{"formula": "Pd2CoIn", "sg": "I4/mmm", "case": "(310) surface", "xc": "DFT (PBEsol)", "surface energy γ [J/m2]": 1.6}
{"formula": "LiMnAs", "sg": "F-43m", "xc": "r²SCAN+rVV10", "G [GPa]": 40, "Young's modulus (Y) [GPa]": 98}
{"formula": "Ge1 Mo2 N4", "sg": "Aea2", "xc": "r2SCAN meta-GGA", "largest local moment [μ_B]": 0.89, "magnetisation μ_0M [T]": 0.00, "energy advantage of parallel spin alignment over the best alternative arrangement [meV per magnetic atom]": -82.3}
{"formula": "Ga1 Gd1 O2", "sg": "P2/m", "xc": "r2SCAN meta-GGA", "theoretical density [g/cc]": 6.41, "energy relative to the most stable decomposition products [meV per atom]": 151, "cohesive energy [eV/atom]": 5.78, "DOS at E_F [per eV per atom]": 0.12}
{"formula": "Ag2 Cu1 O4 Se1", "sg": "P21/m", "xc": "r²SCAN+rVV10", "theoretical density [g/cc]": 6.40, "energy relative to the most stable decomposition products [meV per atom]": 82, "cohesive energy [eV/atom]": 3.63}
{"formula": "Al2 B1 N3", "sg": "P21", "xc": "r2SCAN meta-GGA", "V/N [Å^3/atom]": 10}
{"formula": "Te2Se2O3", "sg": "P1", "xc": "r²SCAN+rVV10", "heat of formation [eV/atom]": -0.7}
{"formula": "barium carbide", "sg": "I4/mcm", "xc": "r2SCAN meta-GGA", "magnetization M [Bohr magnetons per atom]": 0.0}
{"formula": "BeO", "sg": "F-43m", "xc": "AFQMC on cohesion (against r²SCAN)", "change in cohesive energy on going from DFT to auxiliary-field QMC [eV/atom]": -0.14}
{"formula": "Ni1 Te2 V1", "sg": "Pmna", "xc": "r²SCAN+rVV10", "theoretical density [g/cc]": 6.92, "energy relative to the most stable decomposition products [meV per atom]": 13, "cohesive energy [eV/atom]": 4.12, "DOS at E_F [per eV per atom]": 0.21}
{"formula": "Ta2WMn5Al", "sg": "Imma", "xc": "r2SCAN meta-GGA", "magnetization M [Bohr magnetons per atom]": 0.0}
{"formula": "Si1 V4", "sg": "Pmn21", "xc": "r2SCAN meta-GGA", "magnetization M [Bohr magnetons per atom]": 0.0}
{"formula": "Mo1 Ni3 Ti4", "sg": "Cmcm", "xc": "r2SCAN meta-GGA", "remark": "the magnetic order is undecided", "largest local moment [μ_B]": 0.39, "magnetisation μ_0M [T]": 0.05, "Fermi-level spin polarization magnitude [%]": 0.00, "energy advantage of parallel spin alignment over the best alternative arrangement [meV per magnetic atom]": 0.0}
{"formula": "Cu4 Fe3 Mn1 O20 Y8", "sg": "Pm", "xc": "r²SCAN+U", "heat of formation [eV/atom]": -2.8}
{"formula": "Nd1 O1 Sb1 V1", "sg": "P4/nmm", "xc": "r2SCAN meta-GGA", "remark": "4f moments left out", "energy advantage of parallel spin alignment over the best alternative arrangement [meV per magnetic atom]": -115}
{"formula": "ScNi3H", "sg": "Pm-3m", "xc": "r2SCAN meta-GGA", "magnetization M [Bohr magnetons per atom]": 0.0}
{"formula": "Ag1 O5 Sm1 U1", "sg": "P21/c", "xc": "r2SCAN meta-GGA", "remark": "4f levels left out", "calculated bandgap [eV]": 1.6}
{"formula": "Hf2 Tc2 W3 Zn1", "sg": "P4/mmm", "case": "compare: mixture", "xc": "LDA against the same mixture relaxed again", "LDA energy relative to the mixture of competing phases [meV per atom]": 81}
{"formula": "CoZr3S6", "sg": "Cm", "xc": "r2SCAN meta-GGA", "theoretical density [g/cc]": 4.22, "energy relative to the most stable decomposition products [meV per atom]": 31}
{"formula": "MAX-phase chromium germanium carbide", "case": "double counting: fixed, bands: pbesol, kelvin: 600", "xc": "PBEsol+DMFT at 600 K with a fixed double counting", "magnetic-ion contribution to the states at the poorer edge of the DMFT gap (0 if there is no gap or a wide band sets it) [%]": 0.00}
{"formula": "rhombohedral perovskite LaCuO3(10-14) surface", "xc": "r²SCAN+U", "surface energy γ [J/m2]": 1.2}
{"formula": "O3 Zr5", "sg": "C2", "xc": "r2SCAN meta-GGA", "theoretical density [g/cc]": 6.67, "energy relative to the most stable decomposition products [meV per atom]": 29, "DOS at E_F [per eV per atom]": 0.20}
{"formula": "HfNbFe3Cu", "sg": "R3m", "xc": "r2SCAN meta-GGA", "G [GPa]": 77, "Young's modulus (Y) [GPa]": 199}
{"formula": "Fe1 Nb3 Se8", "sg": "P-3m1", "xc": "r²SCAN+rVV10", "energy relative to the most stable decomposition products [meV per atom]": 67, "DOS at E_F [per eV per atom]": 0.46}